Calculated properties

[r2SCAN molecular dynamics] H/Si(100)-(2×1) (two H per dimer, one on each atom), one impact of a neutral 25 eV He atom, incident along the normal, on a line that passes 1.92 Å from Si 1.2 Å below the top and 0.14 Å from Si 2.5 Å below the top, slab at 0 K, depths below the host's highest atom, negative above it (remark: the pseudopotentials make the closest collision's repulsion too low; one trajectory, not a mean): change in potential energy ΔU at t = 0.4 fs = 0.01 eV, change in potential energy ΔU at t = 2.2 fs = 0.02 eV, change in potential energy ΔU at t = 4.1 fs = 0.07 eV, change in potential energy ΔU at t = 6 fs = 0.32 eV, change in potential energy ΔU at t = 7.9 fs = 1.35 eV, change in potential energy ΔU at t = 9.9 fs = 4.49 eV
[transition-state theory on optB88-vdW//r2SCAN+rVV10] methylated a-SiO₂ representing SiOCH, with surface densities of 2.8 nm⁻² for Si-CH₃ and 1.4 nm⁻² for OH, thiophene adsorbed, A = 1.45 nm² per cell (remark: not checked against measurements; one patch of a glass that a learned potential made; the slab may have a lower form): Arrhenius E_a for molecular desorption at 250 °C = 0.61 eV, log10(k_des/s⁻¹) for molecular desorption at 150 °C = 8.5, log10(k_des/s⁻¹) for molecular desorption at 250 °C = 10.0, log10(k_des/s⁻¹) for molecular desorption at 350 °C = 10.9, log10(k_des/s⁻¹) for molecular desorption at 450 °C = 11.5
[RPBE + defect scattering theory] nickel monoaluminide (Pm3̄m), sulfur substituting for nickel (remark: not checked against measurements): dρ_0/dc (c → 0) = 12.8 μΩ cm per at.%
[r2SCAN+rVV10] Pd6/Ru(0001), lowest-energy structure found, unreacted with the surface (remark: this method missed its lab check; a larger cell may hold a lower, longer shape; this method wrongly makes the bulk metal magnetic): energy per atom relative to the bulk metal = -0.03 eV